First-principles data

Compound & Symmetry & Case & Theory & Remark & Isotropic hyperfine coupling constant of ¹⁷⁷Hf [MHz] & Axial part (A∥ − A_iso)/2 of the ¹⁷⁷Hf hyperfine tensor [MHz] \\
\hline
polar orthorhombic hafnium oxide & Pca2₁, #29 & Sc-F pair (ScHf–FO), charge -1, spin 1/2, on the O site with 3 Hf at a mean 2.10 Å, about C1 symmetry, nucleus: Hf with 6 O at 2.06 to 2.34 Å and 1 F at 2.32 Å, with the most spin & DD-PBE0 on HSE06 geometries & hardly checked against measurements for such a metal; this charge is never the stable one; the electron may be partly the host's own; the orbital term is left out, and may be large; the isotropic part lacks core polarization & 5.22 & 6.19 \\